Simulation summary

compound & space group & case & functional & result \\
\hline
potassium metavanadate & Pbcm & - & the Bethe-Salpeter equation (on r2SCAN's bands) & BSE-calculated electron–hole binding energy of the lowest-lying spin-singlet exciton 2.112 eV; energy difference ΔE between the first non-dark singlet state and the lowest singlet state 4 meV; exciton singlet–triplet splitting 372.6 meV \\
Na2W2O7 & Cmc21 & gap: G0W0 & the Bethe-Salpeter equation (on r2SCAN's bands) & BSE-calculated electron–hole binding energy of the lowest-lying spin-singlet exciton 0.733 eV; E(first bright exciton) − E(S1) 628 meV; energy difference ΔE between the first non-dark singlet state and the lowest singlet state 144 meV; total oscillator strength of the lowest bright exciton 0.49 per nm³; polarization-maximized oscillator strength of the lowest bright excitonic transition 1.5 per nm³; exciton singlet–triplet splitting 44.9 meV \\
cesium hexabromobismuthate(III) & P42/m & gap: HSE06 & the Bethe-Salpeter equation (on r2SCAN's bands) & BSE-calculated electron–hole binding energy of the lowest-lying spin-singlet exciton 1.107 eV; E(first bright exciton) − E(S1) 0.000 meV; energy difference ΔE between the first non-dark singlet state and the lowest singlet state 0.000 meV; total oscillator strength of the lowest bright exciton 0.53 per nm³; polarization-maximized oscillator strength of the lowest bright excitonic transition 1.6 per nm³; exciton singlet–triplet splitting 640.8 meV \\
calcium zirconium borate & R-3c & gap: G0W0 & the Bethe-Salpeter equation (on r2SCAN's bands) & BSE-calculated electron–hole binding energy of the lowest-lying spin-singlet exciton 1.343 eV; E(first bright exciton) − E(S1) 0.000 meV; energy difference ΔE between the first non-dark singlet state and the lowest singlet state 0.000 meV; total oscillator strength of the lowest bright exciton 0.19 per nm³; polarization-maximized oscillator strength of the lowest bright excitonic transition 0.6 per nm³; exciton singlet–triplet splitting 211.8 meV \\
NH4GaF3 & Fm-3m & - & the Bethe-Salpeter equation (on r2SCAN's bands) & BSE-calculated electron–hole binding energy of the lowest-lying spin-singlet exciton 1.242 eV; E(first bright exciton) − E(S1) 0.000 meV; total oscillator strength of the lowest bright exciton 9.87 per nm³; polarization-maximized oscillator strength of the lowest bright excitonic transition 9.9 per nm³; singlet-triplet splitting of the lowest excitons 1568.7 meV \\
CsB(OH)4·2H2O & P-421c & gap: G0W0 & the Bethe-Salpeter equation (on r2SCAN's bands) & BSE-calculated electron–hole binding energy of the lowest-lying spin-singlet exciton 1.136 eV; E(first bright exciton) − E(S1) 620 meV; energy difference ΔE between the first non-dark singlet state and the lowest singlet state 0.000 meV; total oscillator strength of the lowest bright exciton 1.73 per nm³; polarization-maximized oscillator strength of the lowest bright excitonic transition 5.2 per nm³; exciton singlet–triplet splitting 151.3 meV \\
tetragonal LiYO2 & - & - & the Bethe-Salpeter equation (on r2SCAN's bands) & BSE-calculated electron–hole binding energy of the lowest-lying spin-singlet exciton 0.442 eV; E(first bright exciton) − E(S1) 0.000 meV; energy difference ΔE between the first non-dark singlet state and the lowest singlet state 0.000 meV; total oscillator strength of the lowest bright exciton 1.91 per nm³; polarization-maximized oscillator strength of the lowest bright excitonic transition 2.9 per nm³; exciton singlet–triplet splitting 232.9 meV \\
K3OBr & Pm-3m & - & the Bethe-Salpeter equation (on r2SCAN's bands) & BSE-calculated electron–hole binding energy of the lowest-lying spin-singlet exciton 0.634 eV; E(first bright exciton) − E(S1) 0.000 meV; total oscillator strength of the lowest bright exciton 0.43 per nm³; exciton singlet–triplet splitting 33.8 meV \\
CsZrSCl7 & P1 & - & the Bethe-Salpeter equation (on r2SCAN's bands) & BSE-calculated electron–hole binding energy of the lowest-lying spin-singlet exciton 2.130 eV; splitting between the lowest singlet exciton and the first bright exciton 1107 meV; total oscillator strength of the lowest bright exciton 0.15 per nm³; polarization-maximized oscillator strength of the lowest bright excitonic transition 0.5 per nm³; exciton singlet–triplet splitting 722.1 meV \\
beta-strontium cyanamide & - & - & the Bethe-Salpeter equation (on r2SCAN's bands) & BSE-calculated electron–hole binding energy of the lowest-lying spin-singlet exciton 1.410 eV; E(first bright exciton) − E(S1) 225 meV; total oscillator strength of the lowest bright exciton 0.14 per nm³; polarization-maximized oscillator strength of the lowest bright excitonic transition 0.2 per nm³; exciton singlet–triplet splitting 642.9 meV \\
Na5Co2Al3O10 & C2/m & - & the Bethe-Salpeter equation (on r2SCAN's bands) & BSE-calculated electron–hole binding energy of the lowest-lying spin-singlet exciton 2.455 eV; E(first bright exciton) − E(S1) 1576 meV; energy difference ΔE between the first non-dark singlet state and the lowest singlet state 1491 meV; total oscillator strength of the lowest bright exciton 0.47 per nm³; polarization-maximized oscillator strength of the lowest bright excitonic transition 1.4 per nm³; exciton singlet–triplet splitting 709.1 meV \\
CoSc(BO3)2 & R-3 & - & the Bethe-Salpeter equation (on r2SCAN's bands) & BSE-calculated electron–hole binding energy of the lowest-lying spin-singlet exciton 2.217 eV; E(first bright exciton) − E(S1) 1877 meV; energy difference ΔE between the first non-dark singlet state and the lowest singlet state 1797 meV; total oscillator strength of the lowest bright exciton 0.46 per nm³; polarization-maximized oscillator strength of the lowest bright excitonic transition 0.7 per nm³; exciton singlet–triplet splitting 732.8 meV \\
indium oxychloride & Pmmn & gap: G0W0 & the Bethe-Salpeter equation (on r2SCAN's bands) & BSE-calculated electron–hole binding energy of the lowest-lying spin-singlet exciton 0.462 eV; E(first bright exciton) − E(S1) 0.000 meV; energy difference ΔE between the first non-dark singlet state and the lowest singlet state 0.000 meV; total oscillator strength of the lowest bright exciton 0.23 per nm³; polarization-maximized oscillator strength of the lowest bright excitonic transition 0.7 per nm³; exciton singlet–triplet splitting 75.9 meV \\
tetragonal zircon bismuth vanadate & I41/amd & gap: HSE06 & the Bethe-Salpeter equation (on r2SCAN's bands) & BSE-calculated electron–hole binding energy of the lowest-lying spin-singlet exciton 0.464 eV; E(first bright exciton) − E(S1) 0.000 meV; energy difference ΔE between the first non-dark singlet state and the lowest singlet state 0.000 meV; total oscillator strength of the lowest bright exciton 2.32 per nm³; polarization-maximized oscillator strength of the lowest bright excitonic transition 7.0 per nm³; exciton singlet–triplet splitting 192.4 meV \\
AgBiF4 & I41/amd & - & the Bethe-Salpeter equation (on r2SCAN's bands) & BSE-calculated electron–hole binding energy of the lowest-lying spin-singlet exciton 1.692 eV; E(first bright exciton) − E(S1) 1044 meV; total oscillator strength of the lowest bright exciton 0.49 per nm³; polarization-maximized oscillator strength of the lowest bright excitonic transition 0.7 per nm³; exciton singlet–triplet splitting 356.4 meV \\
GaAlCl4 & Pnna & - & the Bethe-Salpeter equation (on r2SCAN's bands) & BSE-calculated electron–hole binding energy of the lowest-lying spin-singlet exciton 1.221 eV; E(first bright exciton) − E(S1) 19 meV; energy difference ΔE between the first non-dark singlet state and the lowest singlet state 19 meV; total oscillator strength of the lowest bright exciton 3.87 per nm³; polarization-maximized oscillator strength of the lowest bright excitonic transition 11.6 per nm³; exciton singlet–triplet splitting 1309.4 meV \\
CeNF & R-3m & - & the Bethe-Salpeter equation (on r2SCAN's bands) & BSE-calculated electron–hole binding energy of the lowest-lying spin-singlet exciton 0.432 eV; E(first bright exciton) − E(S1) 150 meV; exciton singlet–triplet splitting 42.9 meV \\
zircon-type LuPO4 & I41/amd & gap: G0W0 & the Bethe-Salpeter equation (on r2SCAN's bands) & BSE-calculated electron–hole binding energy of the lowest-lying spin-singlet exciton 2.643 eV; energy difference ΔE between the first non-dark singlet state and the lowest singlet state 0.000 meV; exciton singlet–triplet splitting 451.6 meV \\
Li6Mg5In4Cl20 & I4/mmm & - & the Bethe-Salpeter equation (on r2SCAN's bands) & BSE-calculated electron–hole binding energy of the lowest-lying spin-singlet exciton 0.786 eV; E(first bright exciton) − E(S1) 0.000 meV; energy difference ΔE between the first non-dark singlet state and the lowest singlet state 0.000 meV; total oscillator strength of the lowest bright exciton 3.99 per nm³; polarization-maximized oscillator strength of the lowest bright excitonic transition 6.0 per nm³ \\
K2MgH4 & I4/mmm & - & the Bethe-Salpeter equation (on r2SCAN's bands) & BSE-calculated electron–hole binding energy of the lowest-lying spin-singlet exciton 0.848 eV; exciton singlet–triplet splitting 365.9 meV \\
GeS2 & P42/nmc & - & the Bethe-Salpeter equation (on r2SCAN's bands) & BSE-calculated electron–hole binding energy of the lowest-lying spin-singlet exciton 0.245 eV \\